r2SCAN predicts that a (110) slab of B2 YbCd (YbCd termination above YbCd) has a half the trace of the surface stress tensor (tensile positive) of 0.3 N/m.